With DFT (PBEsol), we obtain for TiRh2Co (C2/m) a net magnetization of 0.1 μB/atom.

With r2SCAN meta-GGA, we obtain for Cu4TlS3 (P4/mmm) a density of states within about 0.4 eV of the Fermi energy of 0.484 states/eV per atom.

With rev-vdW-DF2, we obtain for TaMoS3Se (P3m1) a density of states within about 0.4 eV of the Fermi energy of 0.355 states/eV per atom.

With r2SCAN meta-GGA, we obtain for Ni-site Pd in Rh3NiZn4 (P4/mmm) (1/4 substitution) a substitution energy E_sub of -0.6 eV.

Calculations on Cr-site Cu in WMo3CrC5 (Amm2) (1/5 substitution) with DFT (PBEsol) yield a density of states within about 0.4 eV of the Fermi energy of 0.291 states/eV per atom.

Calculations on S-site Bi in luzonite Cu3AsS4 (1/16 substitution) with HISS yield a density of states within about 0.4 eV of the Fermi energy of 0.118 states/eV per atom.

Calculations on the (100) surface of CuIrS2 (P2/m) (5.9 Å thick) with r2SCAN meta-GGA yield an ionization potential of 4.3 eV.

With PBE0, we obtain for a neutral Ta vacancy in LaTaN2O (Pbcm) (40-atom cell) a theoretical width of the largest electronic gap close to EF of 0.727 eV, a theoretical gap between the highest occupied and lowest unoccupied levels of 0.000 eV, a net magnetic moment of the simulation cell (spin only) of 5 μB and a maximum local spin moment of 0.847 μB. Measurements on undoped LaTaN2O (perovskite) find an optical gap of 2.0 eV (powder, from absorption onset wavelength, diffuse reflectance).

With r2SCAN meta-GGA, we obtain for neutral Ti on the Ir site in TiIr2In (I4/mmm) (periodic cell with 32 atoms) a density of states within about 0.4 eV of the Fermi energy of 0.389 states/eV per atom.

Calculations on the (11-20) surface of Zr3NbC2N2 (P-6m2) (6.3 Å thick) with PET-OMat-S (machine-learned potential) yield a γ_surf of 2.4 J/m^2.

With r2SCAN+SOC, we obtain for neutral Ga on the Ir site (9-fold site) in Y4Ir4Ga (C2/m) (27 atoms per supercell, pure elements as reference) (remark: doubtful: it includes the strain energy of another functional's geometry) a ΔEf of 0.2 eV.

With r2SCAN+SOC, we obtain for ordered Hf0.5Ti1.5Al (P-3m1) a density of states within about 0.4 eV of the Fermi energy of 0.920 states/eV per atom.

Calculations on the (100) surface of RuIr5 (Cmmm) (7.6 Å thick) with HSE06 hybrid DFT yield a work function of 5.7 eV.

With HSE06 hybrid DFT, we obtain for a (100) surface slab of WMoCr (thickness t ≈ 9 Å (ordered-cell indices)) a theoretical Eg of 0.0 eV.

With r2SCAN meta-GGA, we obtain for the (11-20) surface of SrPtZn (P63/mmc) (4.3 Å thick) (remark: doubtful) a density of states within about 0.2 eV of the Fermi energy of 0.243 states/eV per atom.

With r2SCAN meta-GGA, we obtain for Co8Pt3 (C2/m) an average nearest-neighbor distance around Pt (CN = 12) of 2.591 angstrom.

Calculations on ordered PbS0.25Te0.5Se0.25 (C2/m) with HSE06 hybrid DFT yield a formation energy referenced to the R-3m phases of Pb4SSe3 and Pb4STe3 of 4.048 meV per atom.

Calculations on Ti3In (Cmcm) with SCAN+rVV10 yield a density of states within about 0.4 eV of the Fermi energy of 1.184 states/eV per atom.

With r2SCAN meta-GGA, we obtain for a neutral Si vacancy (site 2 of 2) in Cu2Si (P-62m) (periodic cell with 27 atoms) a density of states within about 0.4 eV of the Fermi energy of 0.269 states/eV per atom.

With PET-MAD-S 1.6 (machine-learned potential), we obtain for Rh-site Cu (site 1 of 4) in Mg2Rh9Zn (P4/mmm) (1/36 substitution) a substitution energy E_sub of -0.2 eV.

With SOGGA11, we obtain for In-site Zn in InGa5Sb6 (P1) (1/4 substitution) (remark: doubtful: it includes the strain energy of another functional's geometry) a substitution energy E_sub of -0.1 eV.

Calculations on Pt-site Ag in LaPt4Au8 (I4/mmm) (25% Ag-doped) with DFT (PBEsol) yield a density of states within about 0.4 eV of the Fermi energy of 0.363 states/eV per atom.

Calculations on the (110) surface of LuFeNO (P4/mmm) (6.9 Å thick) with PET-OMat-S (machine-learned potential) yield a γ_surf of 0.8 J/m^2.

Calculations on the (101) surface of TaNb4Si3 (I4/mcm) (9.0 Å film) with DFT (PBEsol) yield a γ_surf of 2.5 J/m^2.

With HSE06 hybrid DFT, we obtain for the (11-20) surface of FeIr2Pd (R-3m) (4.0 Å thick) a theoretical Eg of 0.0 eV.

With DFT (PBEsol), we obtain for the (11-20) surface of RbCaCO3F (P-6m2) (10.2 Å thick) a γ_surf of 0.4 J/m^2.

With DFT (PBEsol), we obtain for MgIn2S2Te2 (C2) a Hill-averaged shear modulus GH of 13.95 GPa, a Young's modulus (Voigt–Reuss–Hill average) of 35.91 GPa, a max. Γ phonon freq. (computed cell) of 315.7 cm⁻¹, a VRH Poisson's ratio of 0.288, a polycrystalline longitudinal sound velocity of 3.199 km/s and a polycrystalline transverse sound velocity of 1.747 km/s.

Calculations on vanadium-site Ga in trirutile Ta2VO6 (1/4 substitution) with r2SCAN+D3(BJ)-ATM (remark: not the ground state; doubtful: the moment doesn't fit the electron count, so bands are partly filled on this k-mesh) yield a net magnetic moment of the simulation cell (spin only) of 9.127 μB and a maximum local spin moment of 2.186 μB.

Calculations on F substituting for O in Fr2NiO2 (I4/mmm) (1 in 10) with r2SCAN+rVV10 yield a net magnetic moment of the simulation cell (spin only) of 9 μB and a maximum local spin moment of 1.298 μB.

With DFT-LDA, we obtain for a neutral Te vacancy (site 2 of 2) in Mn2TiCrTe6 (R3) (30 atoms per supercell, pure elements as reference) (remark: doubtful: it includes the strain energy of another functional's geometry) a ΔEf of 2.0 eV.

With r2SCAN meta-GGA, we obtain for Ti3Cu2Al4 (C2/m) a lattice parameter a of 9.323 angstrom, a b-axis length of 4.248 angstrom, a length of lattice vector c of 7.900 angstrom, a theoretical density of 4.665 g cm⁻³, an average nearest-neighbour interatomic distance of 2.515 angstrom and a lattice angle β of the conventional cell of 120.5 degrees.

Calculations on neutral Ta on the vanadium site in TaNb2VN4 (P-6m2) (periodic cell with 32 atoms) with vdW-DF3-opt2 yield a density of states within about 0.4 eV of the Fermi energy of 0.160 states/eV per atom.